First-principles data

## AgCo(SeO3)2 in Pna21
r²SCAN+U results
net magnetic moment: 0.0 μB per atom